According to GGA-PBEsol, NbMoAs2 in Pmm2 (+2% biaxial strain in the (010) plane) has a distance from Mo to its farthest first-shell neighbor of 2.568 Å and a strain component in the direction normal to (010) of -1.580 %.

In the lab, SiO2 (phase not stated) shows a band gap of 9.0 eV (indirect). At the HSE06@PBE level, orthorhombic tridymite (SiO2) in No. 20 shows a calculated band gap Eg of 7.41 eV.

At the GGA-PBE level, Hf4CN3 in No. 12 shows a unit cell dimension a of 10.71 Å, a length of lattice vector b of 3.228 Å, a length of lattice vector c of 5.590 Å, a ρ_calc of 13.41 g/cc, a mean NN distance of 2.268 Å and a β (conventional cell) of 99.97 deg.

According to GGA-PBE, ZnCdAl in No. 99 has a formation energy from the elements of 0.09 eV per atom.

At the LDA level, Nd2CuO4 in No. 139 (on the lattice of Gd2CuO4) shows a calculated band gap Eg of 0.00 eV.

At the GGA-PBE level, NaBiSe2 in No. 227 shows a formation energy from the elements of -0.73 eV per atom.

According to GGA-PBEsol, a sheet of Sb2STe2 has a unit cell dimension a of 4.114 Å, a mean NN distance of 2.886 Å, a vertical distance between the top and bottom atoms of 7.099 Å, a min. Sb–1NN distance of 2.689 Å and a distance from Sb to its farthest first-shell neighbor of 3.127 Å.

According to PET-OMat-S (machine-learned potential), ScBiFe2O6 in P4/mmm has a V/N of 11.7 Å^3/atom.

According to HSE, a sheet of TiS2 has an ionization potential of 6.00 eV.

According to GGA-PBE, KBiZr2O6 in No. 38 has a formation energy from the elements of -2.63 eV per atom.

At the GGA-PBEsol level, Ti2N2O in No. 36 shows a Hill shear modulus of 28.06 GPa and a VRH Young's modulus of 77.09 GPa.

At the MACE-MPA-0 (machine-learned potential) level, TiGeSi2O8 in No. 156 (remark: without LO-TO splitting) shows an ω_max(Γ) of 1121 cm^-1.